With PBEsol, we obtain for Ag4Hg2SeSI4 in Cm (remark: doubtful: two programs disagree under PBEsol) a directionally averaged hole effective mass (harmonic mean) of 1.372 m_0.